Calculated properties

| Formula | Symmetry | Case | Method | Remark | Result |
|---|---|---|---|---|---|
| Ta2AlC | P-3m1, #164 | - | DFT (r2SCAN) | - | magnetic moment 0.1 Bohr magnetons per atom |
| SrPb2V2O8 | R-3m, #166 | - | DFT (r2SCAN) | - | volume per atom 14 Å3/atom |
| Li5Ag3Sn4O12 | C2/m, #12 | - | r²SCAN+rVV10 | - | ρ_calc 6.14 g cm⁻³; formation energy with respect to competing phases 2 meV/atom; cohesive energy E_c 4.47 eV atom⁻¹ |
| Sr2FeCrO8 | P-1 | element: O | DFT (r2SCAN) | - | O vacancy formation energy E_vac at the surface 1.35 eV |
| AgAuAl2O4 | R-3m, #166 | - | DFT (r2SCAN) | - | ρ_calc 7.93 g cm⁻³; formation energy with respect to competing phases 11 meV/atom; cohesive energy E_c 5.24 eV atom⁻¹ |
| Fe6Sn23 | Fm-3m, #225 | - | DFT (r2SCAN) | - | volume per atom 23 Å3/atom |
| LiNbO3-type magnesium titanium trioxide | - | O vacancy | the study of a defect (r²SCAN, against HSE06's band edges) | - | defect formation energy (DFE) with E_F at the center of the band gap, under defect-favoring growth conditions -0.33 eV |
| V3O7 | C2/c | - | r²SCAN+rVV10 | - | bulk modulus B 149 GPa |
| Nb2S | C2/m | - | hybrid DFT (HSE06) | - | computed band gap E_g 0.0 eV |
| Co3Pt4Si | Cmmm | (010) surface | DFT (r2SCAN) | - | non-dissociative H2O adsorption energy with the r2SCAN functional -0.41 eV |
| CdInPS | R3m, #160 | H interstitial defect | a hydrogen-like model (on r²SCAN's band mass) | a hydrogen-like estimate | donor transition level below the conduction band minimum 0.01 eV; deepest defect transition level, from the nearer of the VBM and CBM 0.01 eV |
| Rh4SnBi4Sb3(100) | P1, #1 | sites: 1 | RPA, on RPBE's structures | - | RPA adsorption energy of O 0.85 eV; E_ads^RPA(OH) 0.08 eV; RPA relative adsorption energy E_ad(O) − E_ad(OH) 0.77 eV |
| K2Ni7O14 | P-1 | - | r²SCAN+U | - | E_f -1.0 eV atom⁻¹ |
| FeCr3N4 | P4/mmm | - | DFT (r2SCAN) | - | ρ_calc 6.18 g cm⁻³; formation energy with respect to competing phases 54 meV/atom; cohesive energy E_c 4.92 eV atom⁻¹ |
| VP2O7 | C2/c | - | hybrid DFT (HSE06) | - | computed band gap E_g 4.3 eV |
| magnesium dicarbide(001) | P42/mnm, #136 | - | r²SCAN+rVV10 | the crystal distorts in a learned potential | electron affinity (semilocal DFT) 3.80 eV; E_vac − E_VBM (semilocal DFT) 6.63 eV |
| Hf3GeO8(001) | I-42m, #121 | - | DFT (r2SCAN) | - | non-dissociative H2 adsorption energy with the r2SCAN functional -0.11 eV |
| PbGd8O13 | R-3m, #166 | - | DFT (r2SCAN) | - | largest {hkl} Wulff area fraction 86 %; elongation of the Wulff shape 1 |
| La47Ni15ZnC | P1, #1 | ISPIN = 1 | DFT (r2SCAN) | - | volume per atom 30 Å3/atom |
| ThHfO4 | P2/c, #13 | - | hybrid DFT (HSE06) | - | computed band gap E_g 6.3 eV |
| Y2Sc2SnSiO(100) | C2/m, #12 | - | RPBE | - | adsorption energy of atomic nitrogen at the GGA-RPBE level -1.08 eV |
| La2Ni3PdSb4 | Pccm, #49 | - | DFT (r2SCAN) | - | volume per atom 21 Å3/atom |
| ZrSnO3 | P21/c, #14 | - | hybrid DFT (HSE06) | - | E_f -2.6 eV atom⁻¹ |
| ordered Cd0.5Zn0.5In2Se2S2(310) | F-43m, #216 | - | DFT (r2SCAN) | - | E_surf 0.5 J/m² |